Task: estimate the PBE0-D3(BJ) result for the gas-phase reaction ZrFCl3 → ZrCl3 + F.
Answer: interatomic distance from zirconium to the fluorine atom of the leaving ligand in the reactant 1.873 Å, total Wiberg-Mayer bond order to the leaving ligand 0.90, relaxed stretching force constant of the bond being broken 425 N/m, net Bader charge on the leaving group in the reactant -0.67 e and D_e to unrelaxed fragments 646 kJ/mol

Task: estimate the r2SCAN ΔSCF on HSE06 geometries result for a Ge atom (bonded to 4 O at 1.72 to 1.74 Å; 5.6 Å into the amorphous GeO2 from the interface) in a stack of GeO2-covered Ge(110) (remark: atoms' shifts narrowly missed their lab check; one small model of the interface; includes this model's interface dipole).
Answer: core-level shift (CLS) of Ge 2p from its mean binding energy at interior sites of the germanium layer 2.09 eV

Task: estimate the r²SCAN result for an O atom (neighbours Ga at 1.85 Å (which has 3 O), In at 2.05 Å (5 O), In at 2.15 Å (5 O); 2.79 Å from the defect) at an O vacancy (charge +1; the missing O was bonded to 1 Ga and 3 Zn; nearest metals Ga at 1.8 Å, Zn at 2.5 Å, Zn at 2.5 Å, Zn at 2.7 Å and Zn at 3.7 Å) in amorphous InGaZnO4 of low density (5.24 g/cm³) (remark: not checked against measurements; a learned potential made the glass; this form is never the stable one in HSE06).
Answer: isotropic hyperfine interaction constant of the ¹⁷O nucleus -67.4 MHz, principal value of A(¹⁷O) with the smallest magnitude -53.8 MHz, ¹⁷O hyperfine coupling A_yy (intermediate-magnitude principal value) -54.5 MHz and ¹⁷O hyperfine principal value (largest in magnitude) -94.0 MHz

Task: estimate the r2SCAN+rVV10 result for the reaction [C4H9S]* + HfCp2Me2 → Me* + [C4H9S]Hf(C5H5)2Me (HfCp2Me2 = bis(cyclopentadienyl)dimethylhafnium) at a full inhibitor layer of butanethiol (bound by BuSH + OH* → C4H9S* + H2O; 3.3 per nm²) on a-HfO2 with a surface OH coverage of 6.7 per nm² (lateral cell area: 1.19 nm²) (remark: an unconfirmed saddle; one patch of a glass that a learned potential made).
Answer: shorter active Hf-S distance in the transition state 2.70 Å, longer of the two reacting Hf-S distances at the TS 2.90 Å, shorter active C-Hf distance in the transition state 2.45 Å and longer of the two reacting C-Hf distances at the TS 2.57 Å

Task: estimate the r2SCAN-D4//ωB97X-D3(BJ) result for the product complex of the gas-phase reaction Si(CH3)3(N(CH3)2) + Si(O)(OSiH3)3 → Si(CH2)(CH3)2(N(CH3)2) + Si(OH)(OSiH3)3 (doublet; second reactant: a molecular model of a non-bridging oxygen, which is an Si-O radical; surface modeled: silica) (remark: not checked against measurements).
Answer: ΔH(298 K) relative to separated reactants -140.1 kJ/mol

Task: estimate the PBE0-D3(BJ) on r2SCAN+rVV10 geometries result for the reaction Zr-O + H2 → Zr-H + H-O of one molecule with one Zr-O bond in a-ZrO2 (single typical site: bond length 2.13 Å, Zr under attack with 6 O neighbors, departing O with 3 Zr neighbors and angles to the bond of 110° and 143°) (remark: not checked against measurements; a learned potential made the glass; other bonds change too; the search is unsure in glasses with a metal).
Answer: reactant complex energy with respect to the isolated molecule and the empty glass 1.43 eV

Task: estimate the rev-vdW-DF2 result for phosphorus incorporated substitutionally at one site in the highest atomic plane of the stepped rhodium (211) surface.
Answer: P height above the topmost atoms of the clean surface -0.27 Å, off-site displacement of P 0.28 Å, r(P–nearest Rh) 2.39 Å, Bader charge on P -0.06 e and maximum displacement of the host atoms 0.06 Å

Q: What does ωB97M-V//PBE0-D3(BJ) give for the gas-phase reaction [ZnPh2]2 → 2 ZnPh2 (remark: not checked against measurements; the dimer is a loose pair)?
A: The heat of dissociation at 298 K is 56.5 kJ/mol, the ΔG_r at 298 K and 1 bar is 2 kJ/mol, the ΔG_r at 500 K and 1 bar is -39 kJ/mol and the ΔG_r at 700 K and 1 bar is -80 kJ/mol.

Task: estimate the scalar-relativistic r2SCAN result for the Ge–Ta pair (neutral atoms, isolated) (lowest electronic state found, unrestricted calculation).
Answer: net unpaired electron count at an internuclear distance of 0.35 Å 1, net unpaired electron count at an internuclear distance of 0.4 Å 1, net unpaired electron count at an internuclear distance of 0.45 Å 1, net unpaired electron count at an internuclear distance of 0.5 Å 1, net unpaired electron count at an internuclear distance of 0.6 Å 1 and net unpaired electron count at an internuclear distance of 0.7 Å 1

Q: What does r²SCAN give for a Cu_Sn center in rutile O2Sn?
A: The QTAIM charge of the Cu atom with the defect in the +1 charge state is 1.57 e, the QTAIM charge of the Cu atom with the defect in the 0 charge state is 1.56 e and the QTAIM charge of the Cu atom with the defect in the -1 charge state is 1.54 e.

Q: What does r²SCAN give for Si migration by the vacancy mechanism in V2AlC (P63/mmc) (on Al's site, paired with a vacancy of Al) (remark: not checked against measurements)?
A: The E_b(solute–vacancy), with E_b > 0 for attraction is 0.23 eV.

Task: estimate the rev-vdW-DF2//r2SCAN+rVV10 result for the reaction SiH2Cl2(g) → SiH2Cl* + Cl* (dissociative adsorption) at two neighbouring top atoms (bare C and bare C) on 4H-SiC(000-1), otherwise H-terminated (0.98 nm² slab cell) (remark: not checked against measurements; its electronic state is in doubt).
Answer: adsorption energy of the reactant before it reacts (negative values mean binding) -0.36 eV

Task: estimate the transition-state theory on optB88-vdW//r2SCAN+rVV10 result for the reaction HfCl4 → HfCl3* + Cl* at a full inhibitor layer of 1,3-dimethylimidazol-2-ylidene (bound by IMe → C5H7N2* + ½ H2; 3.4 per nm²), less one molecule per cell, on bare Cu(111) slab (1.48 nm² slab cell, gas phase at 10 Pa) (remark: not checked against measurements; the inhibitors move aside, over an unknown barrier; the product can fall back, so it assumes a further step that takes 1 s; with estimated vibrations).
Answer: log₁₀ of the net reaction rate per surface site (s⁻¹) at 150 °C, side reactions ignored -2.9, log₁₀ of the net reaction rate per surface site (s⁻¹) at 250 °C, side reactions ignored -4.7 and log₁₀ of the net reaction rate per surface site (s⁻¹) at 350 °C, side reactions ignored -5.9

Q: What does HSE06 on r2SCAN+rVV10 geometries give for Al-doped tetragonal (P42/nmc) HfO2 with Al on 18.8% of cation sites and compensating vacancies on 4.69% of O sites (no applied stress, one SQS realization with cell contents Hf26Al6O61) (remark: the same calculation in r2SCAN+rVV10 missed its lab check; the polar phase is strongly distorted; the tetragonal cell is distorted, and is tetragonal only on average)?
A: The relative energy (polar Pca2_1 phase = 0) is -79.0 meV per formula unit.

Q: What does PBEsol on r2SCAN geometries give for one impact of a neutral 14.3 eV Xe atom on bare (111) face of Pt (45° off-normal incidence, aimed along a line 0.94 Å from one top-layer Pt atom and 1.90 Å from another, substrate temperature 0 K, at the instant of maximum force on the projectile) (remark: not checked against measurements; one trajectory, not a mean)?
A: The potential energy with respect to the substrate at rest and the projectile at infinite separation is 4.35 eV.

Task: estimate the RPBE//rev-vdW-DF2 result for the reaction acac* → CH3C(CH)O* + CH3CO* on Mo(110) (acac: acetylacetonate).
Answer: forward activation barrier from the adsorbed reactant 0.41 eV

Q: What does DD-r2SCAN give for Pt on Ga's site in wurtzite GaN (P63mc) (net spin 2 μB at charge -1 and 1 μB at charge -2) (remark: such values missed their lab check)?
A: The reorganisation energy λ for q = -1, starting at the q = -2 equilibrium geometry is 0.87 eV, the electron–phonon coupling strength (Huang–Rhys factor) in charge state -1, from the geometry of charge state -2 is 42, the effective phonon frequency ħΩ for charge state -1 in the -1/-2 configuration coordinate diagram is 18 meV, the reorganisation energy λ for q = -2, starting at the q = -1 equilibrium geometry is 0.74 eV, the electron–phonon coupling strength (Huang–Rhys factor) in charge state -2, from the geometry of charge state -1 is 40 and the effective phonon frequency ħΩ for charge state -2 in the -1/-2 configuration coordinate diagram is 15 meV.

Q: What does harmonic transition-state theory on optB88-vdW//rev-vdW-DF2 give for the reaction Si(CH3)2(N(C(CH3)(NCH3))(CH3))* → Si(CH3)(N(C(CH3)(NCH3))(CH3))* + CH3* on Ru(0001) (remark: the same calculation in rev-vdW-DF2 missed its lab check on barriers)?
A: The base-10 logarithm of the forward reaction rate constant in s⁻¹ at 200 °C is 8.3, the base-10 logarithm of the forward reaction rate constant in s⁻¹ at 300 °C is 9.2, the base-10 logarithm of the forward reaction rate constant in s⁻¹ at 400 °C is 9.8 and the log10 k_b (s⁻¹ per site, unit coverages) at 300 °C is 4.9.

Task: estimate the HSE06 on r2SCAN+rVV10 geometries result for antipolar orthorhombic (Pbca) HfO2 with Al on 6.25% of the cation sites, Y on 6.25% of the cation sites and compensating vacancies on 3.12% of the O sites (stress-free, one quasi-random Hf28Al2Y2O62 cell) (remark: not checked against measurements).
Answer: computed VBM–CBM gap (counting any defect levels) 5.69 eV

Task: estimate the HSE06 result for wurtzite AlN with In on 25% of the cation sites, with the dopants confined to every second basal plane (stress-free, Al36In12N48 cell).
Answer: v_L along c at constant D 9.11 km/s

Q: What does LDA on r2SCAN geometries give for the coherent twin boundary through the cations on (111) in MgO (Fm-3m) (remark: not checked against measurements)?
A: The fault energy per unit area is 1072 mJ/m².

Task: estimate the LAK on r2SCAN geometries result for an O atom (bonded to 2 In and 1 Ga; 2.86 Å from the defect) at an O vacancy (charge 0; the missing O was bonded to 1 In and 2 Ga; nearest metals Ga at 1.4 Å, Ga at 1.6 Å, In at 2.6 Å, In at 3.8 Å and In at 3.9 Å) in amorphous indium gallium oxide with an atomic In:Ga ratio of 1:1 (remark: such values missed their lab check; a learned potential made the glass).
Answer: oxygen-17 quadrupolar coupling C_Q 3.61 MHz

Task: estimate the r2SCAN-D4/SMD//B3LYP-D4 result for In–N bond rupture by aqueous HCl attack on the [In(OH)3–NH2]⁻ cluster used to model InN in alkali (pathway with the new ligand coordinating to the metal first, 3 additional explicit waters, preformed etchant complex at 1 mol/L) (remark: this method missed its lab check; includes the metal's uptake of water; the metal may hold too few waters).
Answer: G_rel of the reactant complex (RC) at 25 °C, with the infinitely separated reactants set to zero -123.9 kJ/mol, G_rel of the 1st TS (forming In–Cl bond, 25 °C, zero at separated reactants) -104.1 kJ/mol, ΔG(separated reactants → intermediate) at 25 °C, with the bond still intact and a new ligand other than water on the metal -139.1 kJ/mol, free energy of the second transition state (In–N bond breaking) relative to the isolated reactants at 25 °C -100.5 kJ/mol and Gibbs free energy of the product complex relative to the separated reactants at 25 °C -121.2 kJ/mol

Q: What does r2SCAN+rVV10 give for Ga0.75Sc0.25N in the NaCl (B1) structure containing 2.08% boron on the metal sites (no applied stress, one SQS realization with cell contents Ga35Sc12BN48)?
A: The N effective coordination number is 5.5 and the average first-shell bond length of N is 2.092 Å.

Q: What does B3LYP-D4/C-PCM with 12 explicit outer waters give for the aqueous species Hf(C3H2O4)(OH)3(H2O)⁻ (octahedral, singlet, ligand bound by 2 carboxyl O; ligand, in any protonation state: malonate)?
A: The mean hafnium–carboxyl oxygen bond length is 2.155 Å, the Hf–O(H) bond length (avg.) is 2.038 Å, the mean hafnium–oxygen distance for inner-sphere water ligands is 2.300 Å, the H-bond count with outer waters (solute as donor) is 4 and the no. of H-bonds accepted from outer H₂O is 7.

Q: What does r2SCAN-D4//rev-vdW-DF2 give for the sublimation 1/3 Ga3(C6H14Sb)3(Me)6(s) → GaC8H20Sb(g) (C6H14Sb has SMILES C[CH](C)[Sb-][CH](C)C) (molecular crystal, space group P21/c, 4 formula units per primitive cell) (remark: the same calculation in rev-vdW-DF2 missed its lab check on differences between like compounds)?
A: The static sublimation energy without vibrational contributions is 143.3 kJ/mol and the heat of sublimation at 298 K (approximated as static energy − 2RT) is 138.3 kJ/mol.

Q: What does r2SCAN+rVV10 give for the reaction O-H* + HfCl4 → O-HfCl3* + HCl at a full inhibitor layer of aniline (bound by aniline + OH* → C6H6N* + H2O; 2.7 per nm²) on amorphous MoO3, OH coverage 4.1 nm⁻² (native MoOx model) (lateral cell area: 1.46 nm²) (remark: not checked against measurements; from a constrained structure, not a true saddle; one patch of a glass that a learned potential made)?
A: The TS energy relative to separated reactants is -0.75 eV, the ΔE‡ (from the adsorbed state) is 0.45 eV and the change in transition-state energy on inhibition, inhibited minus uninhibited, most favourable site on each surface is -0.07 eV.

Q: What does LC-ωPBE-D3(BJ)/SMD//B3LYP-D4 with no outer waters give for the aqueous conversion of [TaO(C3H7NO2)(OH)3(H2O)] (distorted octahedral, singlet, ligand bound by 1 carboxyl O, protonated at amine N) to [TaO(C3H6NO2)(OH)2(H2O)] (octahedral, singlet, ligand bound by 1 amine N and 1 carboxyl O) (balanced by liquid water; ligand, in any protonation state: L-alaninate) (remark: not checked against measurements)?
A: The standard Gibbs energy change at 25 °C is -18.6 kJ/mol.

Task: estimate the r²SCAN result for H_i–H_i in Ge-I (defect charge 0, lattice constants taken from experiment) (remark: such values missed their lab check; one k-point can split like atoms by about 0.3 eV).
Answer: average change in germanium 2p binding energy from its perfect-crystal value for 4 atoms 2.5 Å from the defect center (initial-state approximation) 0.02 eV, average change in germanium 2p binding energy from its perfect-crystal value for 3 atoms 2.8 Å from the defect center (initial-state approximation) 0.00 eV, average change in germanium 2p binding energy from its perfect-crystal value for 3 atoms 2.9 Å from the defect center (initial-state approximation) 0.01 eV, average change in germanium 2p binding energy from its perfect-crystal value for 4 atoms 4.7 Å from the defect center (initial-state approximation) 0.00 eV and average change in germanium 2p binding energy from its perfect-crystal value for 4 atoms 4.9 Å from the defect center (initial-state approximation) -0.04 eV

Q: What does LAK ΔSCF on r2SCAN geometries give for an O atom (neighbours In at 2.13 Å (which has 5 O), In at 2.21 Å (5 O), In at 2.23 Å (6 O), In at 2.27 Å (6 O); 2.52 Å from the defect) at interstitial H (charge -1; as H on metal; nearest metals Zn at 1.5 Å, In at 2.0 Å, In at 3.3 Å, Zn at 3.6 Å and In at 3.7 Å) in amorphous phase of In-Ga-Zn-O with 1:1:2 cation stoichiometry (remark: not checked against measurements; a learned potential made the glass; usually not the lowest form at this charge; includes a lasting rearrangement of the glass; without the cell's charged background, about 0.2 eV higher per unit of positive charge)?
A: The O 1s chemical shift in binding energy, referenced to the average of all O sites in the defect-free film is -0.81 eV.

Q: What does PBEsol (partly with r2SCAN force constants) + T-matrix and Boltzmann transport give for a H_As center in ZB AsGa (q = -2, H displaced from the lattice site on relaxation, similar to a vacancy–interstitial complex, without phonon–carrier scattering) (remark: the same calculation in r2SCAN missed its lab check on dopants that give free carriers; the defect's scattering is probably a little low; may not be converged in the phonon mesh; from a small supercell, whose images affect the defect strongly; rough, as an atom is too loosely held to be harmonic; rough, as it relaxed to another structure than r2SCAN's; that move may be an artifact of one k-point; rough, as its distortion may be an artifact of one k-point)?
A: The defect concentration for a 10% reduction in lattice thermal conductivity at room temperature is 1.7e+18 cm⁻³ and the defect concentration for a 50% reduction in lattice thermal conductivity at room temperature is 2.8e+19 cm⁻³.

Q: What does r2SCAN-D4//ωB97X-D3(BJ) give for the gas-phase dissociative ionization e⁻ + TaF5(PMe3) → TaF4(PMe3) + F⁺ + 2 e⁻ (remark: not checked against measurements)?
A: The thermodynamic energy threshold E_thr at 0 K is 23.85 eV.